[DFT (PBEsol)] Si2CN4 (space group Aea2), +0.5% biaxial strain in the (001) plane (remark: without LO-TO splitting): highest optical phonon frequency at Γ = 2290 1/cm
[SevenNet-0 (machine-learned potential)] AlNbO₄ (space group Pnc2), +1.6% uniaxial strain along [100]: lowest optical phonon frequency at Γ (imaginary shown as negative) = 118.4 1/cm
[hybrid DFT (HSE06)] YLu₃Al₄ (space group Im-3m): E_form = -0.4 eV atom⁻¹
[DFT (LDA)] ordered Mg₀.₂₅Hg₀.₇₅S (space group P-43m): theoretical bandgap energy = 0.5 eV
[rVV10] SbAsSSe2 (space group C2/m): average volume per atom = 25 Å³/atom
[PET-OMat-S (machine-learned potential)] MgZn₃S₂Te₂ (space group C2), +1.6% uniaxial strain along [100]: lowest optical phonon frequency at Γ (imaginary shown as negative) = 66.55 1/cm
[optB88-vdW] Pb5Si2C (space group Cmm2): lowest optical phonon frequency at Γ (imaginary shown as negative) = 14.05 1/cm
[AM05] Cu3Te2 (space group P4mm), on the lattice of Ag3Te2: theoretical bandgap energy = 0.0 eV
[rVV10] TiTe₂S (space group P2₁/m): E_form = -0.7 eV atom⁻¹
[DFT (LDA)] AuAlS₂ (space group P3m1): theoretical bandgap energy = 1.0 eV
[DFT (r2SCAN)] Ru₂O₅ (space group C2/m) (remark: without LO-TO splitting): highest optical phonon frequency at Γ = 785 1/cm
[r²SCAN+rVV10] Nb₂NiAl₃ (space group P6₃/mmc): near-Fermi-level density of states (DOS, window half-width ≈ 0.4 eV) = 0.457 states/eV per atom